{"compound": "Mg4H7F", "space_group": "Amm2", "system": "-0.5% [010] uniaxial strain", "method": "HSE06@PBE", "theoretical VBM–CBM gap [eV]": 5.11}